compound, system, method, result
gaseous Co(iPr-amd)⁺, "quartet, cation of: (N,N'-diisopropylacetamidinato)cobalt", ωB97X-D3(BJ), shortest distance from the central cobalt atom to a ligand nitrogen atom 1.899 Å; longest Co(center)–N(ligand) distance 1.905 Å; θ_N-Co-N 71 degrees
gaseous Co(iPr-dad)2, "iPr-dad: 1,4-diisopropyl-1,4-diazabutadiene", PBE0-D3(BJ), "shortest Co-N distance from centre to ligand 1.976 Å; largest central-atom-to-ligand Co-N bond distance 1.982 Å; IAO atomic charge at the Co centre 1.17 e; q(Co) from Bader analysis, central atom 1.18 e"